Calculated properties

According to r2SCAN meta-GGA, the (102) surface of Sr2Sn intermetallic (Pnma, No. 62) has a surface energy of 0.6 J/m2. At the r2SCAN meta-GGA level, the (101) surface of calcium zirconium oxide (Ca2ZrO4) (Pbam, No. 55) shows a surface energy of 1.2 J/m2. According to r2SCAN meta-GGA, the (10-14) surface of Ir2Pb3 intermetallic (R-3c, No. 167) (remark: perhaps lowered by a distortion) has a surface energy of 0.8 J/m2. According to r2SCAN meta-GGA, the (111) surface of Nb3Al2 (P4/mbm) has a surface energy of 2.5 J/m2. According to r²SCAN+U, the (001) surface of alpha-PbO2-type manganous fluoride has a surface energy of 0.7 J/m2. According to r2SCAN meta-GGA, the (013) surface of ZrVMo (Imma) has a surface energy of 2.4 J/m2. At the r2SCAN meta-GGA level, the (301) surface of niobium iron boride (Nb2FeB2) (P4/mbm, No. 127) shows a surface energy of 3.3 J/m2. According to r2SCAN meta-GGA, the (11-20) surface of hexagonal cadmium(II) telluride has a surface energy of 0.2 J/m2. According to r2SCAN meta-GGA, the (3-1-21) surface of MgTe6O13 (R-3, No. 148) has a surface energy of 0.4 J/m2. At the r2SCAN meta-GGA level, the (11-26) surface of hafnium tantalum boride (HfTa2B6) (P6/mmm, No. 191) shows a surface energy of 2.2 J/m2. According to r2SCAN meta-GGA, the (110) surface of bismuth zinc ruthenium oxide (Bi6Zn2Ru8O27) (C2, No. 5) (remark: perhaps lowered by a distortion) has a surface energy of 1.0 J/m2. According to r2SCAN meta-GGA, the (100) surface of barium platinum germanide (BaPt5Ge2) (Immm, No. 71) has a surface energy of 1.0 J/m2.